Cs2ZnI3Cl (Immm) by PBEsol -> S-wave velocity of the polycrystalline material 1.019 km s⁻¹, θD from elastic constants 100.5 K
SrCaBeP2 (Cmc21) by PBEsol -> S-wave velocity of the polycrystalline material 3.432 km s⁻¹, θD from elastic constants 409.7 K
PdPt5Cu2 (I4/mmm) by PET-OMat-S (machine-learned potential) -> S-wave velocity of the polycrystalline material 1.885 km s⁻¹, θD from elastic constants 258.4 K
Sc6Co2NiPt3 (I4mm) by PET-OMat-S (machine-learned potential) -> S-wave velocity of the polycrystalline material 2.104 km s⁻¹, θD from elastic constants 275.2 K
Ta2Pd (Fmmm) by HSE06 -> S-wave velocity of the polycrystalline material 1.939 km s⁻¹, θD from elastic constants 254.6 K
YMn2O6 (P-31m) by PBEsol -> S-wave velocity of the polycrystalline material 3.697 km s⁻¹, θD from elastic constants 554.9 K
K4Cu4SeS3 (Imm2) by PET-MAD-S 1.6 (machine-learned potential) -> S-wave velocity of the polycrystalline material 2.754 km s⁻¹, θD from elastic constants 322.9 K
Ru2PtNi (Pmmm) by PBEsol -> S-wave velocity of the polycrystalline material 3.155 km s⁻¹, θD from elastic constants 444.7 K
MnCo5Pd2 (I4/mmm) by PBEsol -> S-wave velocity of the polycrystalline material 3.184 km s⁻¹, θD from elastic constants 463.6 K
Ta6SeS (Pm-3) by PBEsol -> S-wave velocity of the polycrystalline material 2.304 km s⁻¹, θD from elastic constants 302.0 K
Ag2ZnSiSe3S (P1) by PBEsol -> S-wave velocity of the polycrystalline material 1.846 km s⁻¹, θD from elastic constants 218.6 K
RbKAs2F8 (C2) by r2SCAN -> S-wave velocity of the polycrystalline material 1.264 km s⁻¹, θD from elastic constants 162.4 K
SnPtS2Se2 (Imm2) by PBEsol -> S-wave velocity of the polycrystalline material 2.008 km s⁻¹, θD from elastic constants 231.8 K
Fr2CsK3I6 (C2/m) by PBEsol -> S-wave velocity of the polycrystalline material 1.114 km s⁻¹, θD from elastic constants 100.6 K
BAl2PAs2 (I-4m2) by PBEsol -> S-wave velocity of the polycrystalline material 3.858 km s⁻¹, θD from elastic constants 479.4 K
ScGaAl2N4 (Cmmm) by PBEsol -> S-wave velocity of the polycrystalline material 5.594 km s⁻¹, θD from elastic constants 875.0 K